gaseous Pt(CO)3(CNMe) (CNMe: methyl isocyanide) was studied in PBE0-D3(BJ), where its min. d(Pt-C) (central atom–ligand) equals 1.935 Å, its longest Pt-C bond length, centre to ligand equals 2.012 Å, its IAO atomic charge at the Pt center equals 0.85 e and its QTAIM charge on the central Pt equals 0.33 e.

Within PBE0-D3(BJ), gaseous PtMe2(cod) (cod: 1,5-cyclooctadiene) is found to have a min. d(Pt-C) (central atom–ligand) of 2.052 Å, a longest Pt-C bond length, centre to ligand of 2.224 Å, an IAO atomic charge at the Pt center of 0.76 e and a QTAIM charge on the central Pt of 0.41 e.